Calculated properties

Calculations on Al(CH₃)₂Cl* on Al/Ni-terminated NiAl(110) with detailed balance with unit sticking on r2SCAN+rVV10//rev-vdW-DF2 (remark: the same calculation in rev-vdW-DF2 missed its lab check on binding energies) yield a log10 of the rate constant for desorption in s⁻¹ at 200 °C of 4.4, a log10 of the rate constant for desorption in s⁻¹ at 300 °C of 6.6 and a log10 of the rate constant for desorption in s⁻¹ at 400 °C of 8.1.